Simulation summary

With PBEsol, we obtain for the band of the wag of SH2 bonded to Zn (mixed with the rock of SH2 bonded to Zn; the lower in wavenumber of 2 such; 2 modes per cell) at the reacting site before the step S-H* + HfCl4 → S-HfCl3* + HCl on ZnS(110) (B3 structure) with a partially dissociated H₂S layer (1:1 with surface Zn, one-third present as SH + H) (in-plane cell area of 1.2 nm²) (remark: not checked against measurements) a per-cell infrared absorption intensity for light polarized normal to the surface of 5.3 km/mol.

With PBEsol, we obtain for Y-doped antipolar orthorhombic Pbca HfO₂ with 12.5% Y on the cation sites and 3.12% charge-compensating O vacancies on the O sites (epitaxially strained to the (001) plane of the polar phase at 0% biaxial strain, in its own lowest-energy orientation, single Hf₂₈Y₄O₆₂ SQS) (remark: not checked against measurements) a relative energy (polar Pca2_1 film = 0) of -2.3 meV per formula unit.

With r2SCAN+rVV10//rev-vdW-DF2, we obtain for the reaction Hf(CH3O)(MeCp)2(CH3)(g) + 2 SiH2I2(g) → HfSi(s) + 2 cyclo[C(CH2)CHCHCHCH](g) + SiI4(g) + HCHO(g) + 3 H2(g) + CH4(g) (remark: this method missed its lab check, putting depositions too far uphill) an electronic reaction energy ΔEr of 5.60 eV, a free energy change of the reaction at 200 °C, 1 bar of each gas of 2.07 eV, a free energy change of the reaction at 300 °C, 1 bar of each gas of 1.44 eV and a free energy change of the reaction at 400 °C, 1 bar of each gas of 0.82 eV.

With r2SCAN+rVV10, we obtain for a neutral Sb atom on As's site in adsorbate-free GaAs(110) at an in-plane lattice strain of −3.0% (A = 1.27 nm² per surface cell) (remark: this method missed its lab check) an energy change on moving the atom from the sixth layer to the top layer of -0.50 eV, an E(layer 2) − E(layer 6) of -0.10 eV, a segregation energy from the sixth atomic layer to the third atomic layer, negative if favourable of -0.11 eV and an E(layer 4) − E(layer 6) of -0.01 eV.

Calculations on the reaction O-H* + O-SiH(NMe2)2* → (O)2SiH(NMe2)* + HNMe2 (later ligand exchange; following O-H* + SiH(NMe2)3 → O-SiH(NMe2)2* + HNMe2; the grafted Si is bonded to one O of the surface) on hydroxylated m-HfO₂(1̄11) slab carrying 2.3 terminal OH and 2.3 bridging OH groups per square nanometre (in-plane supercell area of 1.31 nm²) with rev-vdW-DF2//r2SCAN+rVV10 (remark: not checked against measurements; includes a rearrangement after desorption; other bonds change too; the by-product is still bonded) yield a volatile by-product desorption energy of -0.15 eV.

Calculations on gaseous PH(OMe) (name: hydrido(methoxo)phosphorus) with binary-encounter-Bethe (BEB) theory on Hartree-Fock orbitals with an ωB97M-V threshold (remark: this method missed its lab check) yield a maximum total electron-impact ionization cross section of 8.00 Å².

Calculations on aqueous-phase [Sn(SO₄)(OH)(H₂O)₂]− (distorted seesaw, singlet, ligand bound by 1 sulfuryl O; ligand, in any protonation state: sulfate) with ωB97M-V/SMD//B3LYP-D4 with no outer waters yield a HOMO energy of -9.475 eV, a LUMO level (possibly a diffuse orbital) of 0.827 eV, a solvation energy from a continuum solvent model of -318.0 kJ mol⁻¹ and a magnitude of the dipole moment with the center of mass as origin of 14.36 D.

Calculations on a Hf atom (bonded to 4 O, and to O of the surface) of intact adsorbed Hf(OiPr)4 on amorphous SiO2 with 4.1 OH per nm² (coverage 0.34 per nm²) with r2SCAN ΔSCF on r2SCAN+rVV10 geometries (remark: not checked against measurements; one small patch, and a learned potential made the glass; the surface is metastable, as it has a lower form; at best metastable, as a reacted form is lower; less sure for a transition metal in a compound) yield a core-level Hf 4f7/2 binding-energy shift (relative to Hf bonded to 4 O in gaseous Hf(OiPr)4) of 0.18 eV, an initial-state part of the Hf 4f7/2 shift (relative to Hf bonded to 4 O in gaseous Hf(OiPr)4) of 0.72 eV and a final-state (screening) part of the Hf 4f7/2 shift (relative to Hf bonded to 4 O in gaseous Hf(OiPr)4) of -0.54 eV.

Calculations on Te on Si's site next to Te on Si's site in diamond cubic Si (Fd-3m) (in its lowest form at each charge) with HSE06 yield a ΔE^f (q = +2, EF = Ev, hydrostatic, ΔV/V0 = -1.5%) of 241 meV, a ΔE^f (q = +2, EF = Ev, hydrostatic, ΔV/V0 = +1.5%) of -236 meV, an E_f(ε) − E_f(0) for charge state q = +2 with EF at the VBM, biaxial strain ε = -2% in the (001) plane, most favorable orientation of 570 meV, an E_f(ε) − E_f(0) for charge state q = +2 with EF at the VBM, biaxial strain ε = +2% in the (001) plane, most favorable orientation of -84 meV, a formation enthalpy change of the defect in charge state +2 with uniaxial loading along [110] to -1% strain, preferred orientation, Fermi energy at the valence-band edge of 214 meV and a formation enthalpy change of the defect in charge state +2 with uniaxial loading along [110] to +1% strain, preferred orientation, Fermi energy at the valence-band edge of -43 meV.

Calculations on missing O atom near the interface of a GeO₂ film on Ge(111) (4.7 Å deep in the a-GeO₂ layer measured from interface 1, bonded to 2 Ge) with HSE06 (remark: one site in one model; this method missed its lab check) yield an isotropic hyperfine coupling constant A_iso of the 73Ge nucleus with the most spin density, charge state +1 of -725.9 MHz.

With DD-r2SCAN, we obtain for S incorporated on the N sublattice next to S incorporated on the N sublattice in aluminium nitride (AlN) (most stable configuration of each charge state) (remark: its two charges lie on unlike sites or axes; not checked against measurements) a (−1/0) defect level above the top of the valence band of 6.03 eV, a pressure dependence of the (0/-1) level above EV, d(ET − EV)/dP of 21 meV/GPa and a pressure dependence of the (0/-1) level depth below EC, d(EC − ET)/dP of 23 meV/GPa.

Calculations on O incorporated on the N sublattice next to Si incorporated on the B sublattice in hexagonal boron nitride (at the measured lattice, charge -1, spin 1/2, about C1 symmetry, nucleus: Si with 2 N at 1.76 to 1.78 Å, part of the defect and with the most spin) with DD-PBE0 on HSE06 geometries (remark: this charge is never the stable one; the isotropic part lacks core polarization) yield a ²⁹Si Fermi contact term of -217 MHz and an anisotropic ²⁹Si hyperfine constant b (A∥ = a + 2b) of -68.5 MHz.

Calculations on Cl on O's site next to Ta on Zr's site in monoclinic ZrO2 (P21/c) (charge 0, spin 1, on the O site with 3 Zr at a mean 2.09 Å, about C1 symmetry, nucleus: Zr with 6 O at 2.03 to 2.26 Å and 1 Cl at 2.61 Å, 3.63 Å from the atom with the most spin) with DD-PBE0 on HSE06 geometries (remark: hardly checked against measurements for such a metal; the isotropic part is numerically unsure by about 3 MHz; the isotropic part lacks core polarization) yield an isotropic ⁹¹Zr HFCC of -4.85 MHz.

With rev-vdW-DF2 on r2SCAN+rVV10 geometries, we obtain for an Na adatom on monolayer 1H-MoS₂ (free-standing, one S vacancy in the upper face) under 6% biaxial tension (remark: the same calculation in r2SCAN+rVV10 missed its lab check) a depth of the deepest binding site below the free-atom energy (positive if bound) of 2.54 eV, an energy at the penetration transition state, referenced to the free atom of 0.96 eV, a ΔE at the most stable site, relative to an adatom on the defect-free sheet of -0.51 eV and an energy relative to an adatom on the pristine sheet at the transition state for passing through of 2.99 eV.

Calculations on an O atom (bonded to 3 In; 3.44 Å from the defect) at an O vacancy (charge 0; the missing O was bonded to 1 In and 2 Ga; nearest metals In at 1.3 Å, Ga at 1.6 Å, In at 3.5 Å, Ga at 3.5 Å and Ga at 3.5 Å) in amorphous ternary oxide containing indium and gallium in a mole ratio of 1 to 1 with r2SCAN (remark: such values missed their lab check; a learned potential made the glass; includes a lasting rearrangement of the glass) yield a ¹⁷O quadrupole coupling constant (C_Q) of 5.14 MHz and a ηQ of 0.67.

Calculations on interstitial C near the a-Al₂O₃/a-InGaZn₄O₇ interface (in amorphous Al₂O₃, 2.0 Å from interface 2, coordinated by 1 Al and 2 O in charge state +2 and by 2 Al and 1 O in charge state 0) with r2SCAN (remark: one site in one model; one charge is only metastable; includes a wider rearrangement of the stack; not converged with the cell's size; the same calculation in HSE06 missed its lab check) yield an Et − Ev (+2/+1), a-InGaZn₄O₇ of 3.10 eV and an Et − Ev (+2/0), a-InGaZn₄O₇ of 2.45 eV.

With r2SCAN+rVV10, we obtain for a surface Ta atom (bonded to H and 10 Ta, and to O of the adsorbate; 0.1 Å above the adsorbate-free surface's top heavy atom) beside reacted OH (split into O (on Ta) and H (on Ta)) on pristine Ta(110) (areal coverage of 0.81 per square nanometer) (remark: other products may be lower) a bond length d(Ta-H) of 2.02 Å, a minimum bond distance r_min(Ta–Ta) of 2.80 Å, a largest bond length d(Ta–Ta) of 3.33 Å and an interatomic distance of the Ta-O bond (substrate to adsorbate) of 2.05 Å.

Calculations on the reaction RuF* → Ru* + F* on Ru/Si-terminated CsCl-type RuSi(110) precovered with 4.1 F per nm² (in-plane cell area 0.97 nm²) with harmonic transition-state theory on RPBE//rev-vdW-DF2 (remark: the surface itself rearranges) yield a log10 of the rate constant of the forward reaction in s⁻¹ at 200 °C of 1.5, a log10 of the rate constant of the forward reaction in s⁻¹ at 300 °C of 3.4, a log10 of the rate constant of the forward reaction in s⁻¹ at 400 °C of 4.8 and a 300 °C reverse rate constant per site at unit coverages, log10(k/s⁻¹) of 6.0.

With DD-r2SCAN + one-dimensional multiphonon theory with HSE06 coupling, we obtain for Cu on Ti's site in anatase TiO2 (I41/amd) (net spin 4 μB at charge +1 and 3 μB at charge 0) (remark: the same atoms are lower as another defect; the host also self-traps holes; from an extrapolated curve; such values missed their lab check badly, and real capture can be far faster) a direct non-radiative multiphonon capture cross-section for holes at 300 K, defect initially in charge state 0 of 7.6e-15 cm².

Calculations on Re dissolved in cobalt disilicide (CoSi₂) (Fm3̄m) (element-rich limits at μi = μi(pure element) or where a vacancy formation energy reaches zero, other compounds neglected) with PBEsol on r2SCAN geometries (remark: not checked against measurements) yield an activation energy for interstitial diffusion at equilibrium under Co-rich conditions, referenced to the most stable site of 3.26 eV and an activation energy for interstitial diffusion at equilibrium under Si-rich conditions, referenced to the most stable site of 2.99 eV.

With HSE06, we obtain for Nb incorporated on the Al sublattice in α-aluminum(III) oxide (charge +1, spin 1/2, about C1 symmetry, nucleus: Al with 6 O at 1.82 to 2.01 Å, 2.87 Å from the atom with the most spin) (remark: the isotropic part lacks core polarization) a smallest-magnitude principal value of the ²⁷Al hyperfine tensor of 13.2 MHz, a ²⁷Al principal hyperfine constant Aii (middle in magnitude) of 13.5 MHz and an aluminum-27 A-tensor principal value with the largest magnitude of 15.6 MHz.

Calculations on gaseous VCpF (name: (cyclopentadienyl)fluorovanadium) with ωB97M-V without VV10//ωB97X-D3(BJ) yield a μ of 2.75 D.

Calculations on the reactant complex of the gas-phase protolysis TaH(NH2)2Cp2 + NH3 → Ta(NH2)3Cp2 + H2 (spin-zero state) with ωB97X-D3(BJ) yield an entropy relative to the separated reactants at 298 K and 1 bar of -140.1 J/(mol K) and a Hirshfeld charge of the first reactant fragment of -0.20 e.

With ωB97X-D3(BJ), we obtain for gaseous Ge(hmds)2⁺ (doublet, cation of: bis(bis(trimethylsilyl)amido)germanium) a zero-point energy of 12.587 eV.

Calculations on a Zn atom (bonded to 5 O; to 4 O without the defect; 3.60 Å from the defect) at interstitial H (charge -1; as H on metal; nearest metals Ga at 1.6 Å, Zn at 1.7 Å, Zn at 2.7 Å, Ga at 2.7 Å and Ga at 3.2 Å) in amorphous ternary oxide containing gallium and zinc in a mole ratio of 1 to 1 with r2SCAN (remark: such values missed their lab check; a learned potential made the glass; usually not the lowest form at this charge; includes a lasting rearrangement of the glass) yield a ⁶⁷Zn quadrupolar coupling constant C_Q of 16.6 MHz and a ηQ of 0.30.

Calculations on Cl in an interstitial position in AlNTi₂ (P6₃/mmc) (lowest-energy site, Cl coordinated by 2 Ti and 3 Al) with r2SCAN yield a Cl LVM energy (lowest of 3 modes, fixed host) of 32 meV, a second-lowest of the three local vibrational mode energies of Cl (host atoms fixed) of 32 meV and a highest Cl vibrational frequency ħω in the rigid-lattice approximation of 50 meV.

Calculations on the second intermediate in the aqueous cleavage of the Si-C bond of SiF3-CH3 (a cluster model of a low-k organosilicate) by water (6 further explicit waters, in pure water, associative path; at this point: adduct) with ωB97M-V/SMD//B3LYP-D4 yield a Si(central)–C(leaving) Wiberg index of 0.78, a central Si atomic charge (IAO) of 1.90 e, a leaving C atom charge (IAO) of -0.94 e and a new-bond Si–O Wiberg index of 0.69.

With optB88-vdW//rev-vdW-DF2, we obtain for H2O adsorbed on Ir(211) precovered with 1.8 CH2CHCH2 per nm² (1.09 nm² cell) (remark: the same calculation in rev-vdW-DF2 missed its lab check on clean surfaces) an adsorption energy E_ads (negative = bound) of -0.57 eV and a change in adsorption energy relative to the clean surface (positive = weaker binding) of 0.14 eV.

With LC-ωPBE-D3(BJ)/SMD//B3LYP-D4, we obtain for the aqueous cleavage of the Si-N bond of Si(OPO(OH)2)(OH)2-NHSiH3 (a cluster model of nitride in phosphoric acid) by HF with H3PO4 (3 further explicit waters, etchant at 1 mol/L, its parts already together, associative path) (remark: this method missed its lab check; ωB97M-V's Si-N barriers are far below those from measured etch rates) a largest free energy barrier at 25 °C measured from the reactants or any preceding on- or off-pathway minimum of 64.8 kJ mol⁻¹ and a decadic logarithm of the Eyring–Polanyi rate per bond in s⁻¹ at 25 °C with the pre-formed etchant complex at 1 mol dm⁻³ of 1.4.

Calculations on acetic acid adsorbed on GaAs(100)-(2×2), ending in As-S pairs (molecularly adsorbed at 0.78 per nm²) with ωB97M-V//r2SCAN+rVV10 (remark: not checked against measurements) yield an adsorption energy (negative if bound) of -0.78 eV.

Calculations on the reaction of SiF₃-OH with water, assisted by H₃PO₄, that cleaves its Si-O bond in aqueous solution (with 3 extra explicit water molecules and 1 M etchant, via an associative route) with ωB97M-V/SMD//B3LYP-D4 (remark: this method missed its lab check; a structure keeps a stray imaginary mode) yield an electronic energy of TS3 (H transfer) relative to the separated reactants of -40.5 kJ mol⁻¹.

Calculations on an additional F atom in a-WN (neglecting quantum-mechanical tunneling, mean for the set of cells) with PBEsol + harmonic transition-state theory on rescaled r2SCAN geometries and vibrations (remark: not checked against measurements; a cell of the glass isn't fully settled; the settled glass's own saddles weren't calculated, which makes the barrier unsure; a most stable site has a host atom moved to another place, and a lower one may have been missed; for H in metallic glasses such barriers are mostly above the measured ones; a learned potential made the glass; may be off by several orders of magnitude) yield a common logarithm of the diffusion coefficient D (m² s⁻¹) at 25 °C of -53.2 and a common logarithm of the diffusion coefficient D (m² s⁻¹) at 100 °C of -43.9.